Calculated properties

We ran MS1 on a freestanding sheet of InGaSeTe (P6_3mc, #186) (1L) (remark: doubtful) and found that its conduction band minimum below the vacuum level is 3.99 eV.

When the (110) BaCa3Ge2 surface (Pmc2_1, #26) (slab thickness = 8.6 Å) is calculated with HSE, the conduction band minimum below the vacuum level is 2.06 eV.

When the (11-20) surface of In5N2PAs2 (R3m) (5.9 Å film) is calculated with r²SCAN, the conduction band minimum below the vacuum level is 4.49 eV.

When a freestanding sheet of P2WO8 (P-3m1, #164) (N = 2 layers) is calculated with HSE, the conduction band minimum below the vacuum level is 8.16 eV.

We ran r²SCAN on the (11-20) CsNaCd2Sb2 surface (P-3m1, #164) (slab thickness = 4.8 Å) and found that its conduction band minimum below the vacuum level is 2.55 eV.

When the (010) CaLa2ZrO6 surface (P2_1/c, #14) (slab thickness = 6.0 Å) is calculated with DFT-LDA, the conduction band minimum below the vacuum level is 2.34 eV.

We ran GGA-PBEsol on the (110) BaAu2Si surface (I4_1/amd, #141) (slab thickness = 3.8 Å) and found that its conduction band minimum below the vacuum level is 3.39 eV.

When a sheet of Li2HfCl6 is calculated with HSE12s, the conduction band minimum below the vacuum level is 3.44 eV.

When the (010) LaCoC2 surface (Cc, #9) (slab thickness = 13.5 Å) is calculated with r²SCAN+rVV10, the conduction band minimum below the vacuum level is 2.88 eV.

We ran GGA-PBEsol on the (010) ZnSiO3 surface (Pnc2, #30) (slab thickness = 7.2 Å) and found that its conduction band minimum below the vacuum level is 3.97 eV.

We ran r²SCAN on the (11-20) surface of CaMg5As4 (P-3m1) (4.3 Å film) and found that its conduction band minimum below the vacuum level is 3.07 eV.

We ran HSE on the (100) surface of Cd4HgO5 (C2/m) (4.8 Å film) and found that its conduction band minimum below the vacuum level is 4.10 eV.